Q: What does r2SCAN+rVV10 give for monoclinic Ga1 Se6 Sn4 [Cc]?
A: The volume per atom is 29.5 A^3/atom.